Computed values

tetragonal CdK2I2F2 in I4/mmm, #139 by r2SCAN+rVV10 -> volume 26 Å³ per atom
trigonal TiLiCsBr6 in P312, #149 by r2SCAN+rVV10 -> volume 35 Å³ per atom